DFT results

With RPBE ΔSCF on r²SCAN+rVV10 geometries, we obtain for a surface Ni atom (bonded to 4 Si, and to C and Al of the adsorbate; 0.3 Å above the adsorbate-free surface's top heavy atom) beside intact adsorbed AlMe2Cl on pristine NiSi(010) in the Pnma setting with b as the smallest lattice parameter (areal coverage of 0.89 per square nanometer) (remark: its lab check passed, but had no case like this; the thin slab distorts; the surface is metastable, as it has a lower form; its calibration, in a metal, may not carry over; at best metastable, as a reacted form is lower) a Ni 2p3/2 BE (vs. E_F, one-point calibration to experiment) of 853.08 eV.
With PBEsol ΔSCF on r²SCAN+rVV10 geometries, we obtain for a surface Ni atom (bonded to 6 Al and 4 Ni, and to Cl of the adsorbate; 0.1 Å below the adsorbate-free surface's top heavy atom; one of 4 alike) beside reacted PCl3 (split into P (on Al and Ni) and 3 × Cl (on Al and Ni)) on pristine NiAl(110) (areal coverage of 1.08 per square nanometer) (remark: its lab check passed, but had no case like this; other products may be lower) a Ni 2p3/2 BE (vs. E_F, one-point calibration to experiment) of 852.50 eV and a Ni 2p3/2 chemical shift referenced to the substrate's own Ni 2p3/2 line of -0.37 eV.